[r²SCAN and r²SCAN+rVV10] low-temperature PbTl3Br5: static permittivity = 24
[DFT-r2SCAN] PtMgTeO6 (P-31c, no. 163), at 300 K: median free path (heat carriers) = 56 nm, median speed (heat carriers) = 3.0 km/s, median lifetime (heat carriers) = 17 ps
[DFT-r2SCAN] NiLaP (P63/mmc, no. 194): highest phonon frequency = 326 cm-1, mean phonon frequency = 171 cm-1, Debye temperature of the mean phonon frequency = 329 K, widest phonon gap = 34 cm-1, zero point energy = 31.9 meV/atom, isochoric specific heat at 298 K = 0.306 J/(g K)
[DFT-r2SCAN] BaGaBO3F2 (P63/m, no. 176): rms displacement at 298 K (O, c) = 0.119 Å, rms displacement at 298 K (O, perpendicular to c) = 0.075 Å, rms displacement at 298 K (F, c) = 0.093 Å, rms displacement at 298 K (F, perpendicular to c) = 0.121 Å
[DFT-r2SCAN] Sr2ZrSnO6 (P21/c): mean phonon frequency (Sr) = 129 cm-1, mean phonon frequency (Zr) = 240 cm-1, mean phonon frequency (Sn) = 223 cm-1, mean phonon frequency (O) = 396 cm-1
[DFT-r2SCAN] BaCuSe2O6 (C2/c, no. 15): computed least direct gap = 1.86 eV
[HSE06 + SOC] BaO2 (Cmce, no. 64), holes (remark: The holes are so heavy that they may hop rather than move in bands, which the calculation assumes): Seebeck coefficient at 900 K (doping 1e+18 per cm³) = 811 μV/K, Seebeck coefficient at 900 K (doping 1e+19 per cm³) = 613 μV/K, Seebeck coefficient at 900 K (doping 1e+20 per cm³) = 415 μV/K, Seebeck coefficient at 900 K (doping 1e+21 per cm³) = 219 μV/K
[DFT-r2SCAN] Zn5TeSe4 (R3m): elastic constant (C11) = 107 GPa, elastic constant (C12) = 41.5 GPa, elastic constant (C13) = 35.3 GPa, elastic constant (C33) = 115 GPa, elastic constant (C44) = 24.9 GPa, elastic constant (C14) = -10.0 GPa
[HSE06 + SOC] KPt2Se3 (R-3m), electrons: Seebeck coefficient at 600 K (doping 1e+18 per cm³) = -559 μV/K, Seebeck coefficient at 600 K (doping 1e+19 per cm³) = -362 μV/K, Seebeck coefficient at 600 K (doping 1e+20 per cm³) = -177 μV/K, Seebeck coefficient at 600 K (doping 1e+21 per cm³) = -53 μV/K
[r²SCAN+U] Cr2Sr3O6 (I4/mmm, no. 139), at 300 K: frequency below which heat is carried in 100 nm grains (50%) = 102 cm-1, frequency below which heat is carried in 100 nm grains (90%) = 374 cm-1
[r²SCAN+rVV10 and r²SCAN] AlInCl4 (Pnma, no. 62): strongest infrared line = 475 cm-1, strongest infrared line's intensity = 404 km/mol, total infrared intensity = 1312 km/mol, highest polar longitudinal frequency = 525 cm-1
[DFT-r2SCAN] Ru2Ge3 (Pbcn), at 300 K: lattice thermal conductivity (a) = 2.4 W/(m K), lattice thermal conductivity (b) = 2.6 W/(m K), lattice thermal conductivity (c) = 3.2 W/(m K)
[r²SCAN + SOC] InTeBr (P21/c, no. 14), holes: highest power factor over relaxation time (300 K) = 3.8 ×10¹⁰ W/(m K² s), highest power factor over relaxation time (600 K) = 9.9 ×10¹⁰ W/(m K² s), highest power factor over relaxation time (900 K) = 16 ×10¹⁰ W/(m K² s)
[r²SCAN+U and HSE06] WVMg2O6 (P1, no. 1) (remark: signs depend on the cell's orientation): piezoelectric stress coefficient (e11) = -0.11 C/m², piezoelectric stress coefficient (e12) = -0.19 C/m², piezoelectric stress coefficient (e13) = 0.07 C/m², piezoelectric stress coefficient (e14) = -0.30 C/m², piezoelectric stress coefficient (e15) = -0.20 C/m², piezoelectric stress coefficient (e16) = 0.10 C/m²
[DFT-r2SCAN] Ga2SeS2 (Cc, no. 9), at 600 K: frequency below which heat is carried (50%) = 39 cm-1, frequency below which heat is carried (90%) = 76 cm-1
[DFT-r2SCAN] ZnCu2SiSe4 (I-4, no. 82): isochoric specific heat at 298 K = 0.346 J/(g K)